First-principles data

Task: estimate the DFT-HSE06 result for SnPO₄ [#15].
Answer: formation energy -2.01 eV per atom

Task: estimate the DFT-r2SCAN result for W2AlC [P-6m2].
Answer: formation energy 0.01 eV per atom

Q: What does DFT-r2SCAN give for Co₂GeAs [#31]?
A: The formation energy is -0.17 eV per atom.

Q: What does HSE06+D3 give for magnesium cadmium telluride (Mg₄CdTe₅) [#82]?
A: The formation energy is -0.87 eV per atom.

Task: estimate the r2SCAN0 result for magnesium oxide (MgO) [#221].
Answer: formation energy -2.18 eV per atom
Experimentally, MgO (NaCl type, Fm-3m) has a formation enthalpy of -601.7 kJ/mol (298 K).

Q: What does r2SCAN+rVV10 give for CsBO₂ [#166]?
A: The formation energy is -2.27 eV per atom.
When CsBO2 (R-3c) is measured, the formation enthalpy is -972 kJ/mol, or -2.519 eV/atom (298 K).

Q: What does DFT-r2SCAN give for Sc10Zr2Co4N [P-1] (no spin)?
A: The formation energy is -0.36 eV per atom.

Task: estimate the DFT-r2SCAN result for lead titanium oxide (Pb₄TiO₆) [#9].
Answer: formation energy -1.74 eV per atom

Task: estimate the DFT-r2SCAN result for tungsten silicide (WSi) [#129].
Answer: formation energy -0.23 eV per atom

Task: estimate the r2SCAN+rVV10 result for ScTe [P4/nmm] (no spin).
Answer: formation energy -1.30 eV per atom

Task: estimate the DFT-r2SCAN result for K₂Si₂O₅ [#140].
Answer: formation energy -2.64 eV per atom
In the lab, K2Si2O5 (γ) shows a formation enthalpy of -593.5 kcal/mol, or -2.86 eV/atom (298 K).

Q: What does DFT-r2SCAN give for strontium beryllium arsenide (SrBe₂As₂) [#139]?
A: The formation energy is -0.74 eV per atom.

Task: estimate the DFT-r2SCAN result for iron nickel telluride (Fe₉Ni₈Te₄) [#83].
Answer: formation energy 0.00 eV per atom

Q: What does DFT-r2SCAN give for gold indium antimonide (Au₄In₃Sb₃) [#156]?
A: The formation energy is -0.12 eV per atom.

Q: What does DFT-r2SCAN give for Zr3NiO [Cmcm]?
A: The formation energy is -1.40 eV per atom.

Task: estimate the DFT-r2SCAN result for tungsten iron aluminum silicide (WFeAl₂Si₂) [#51].
Answer: formation energy -0.20 eV per atom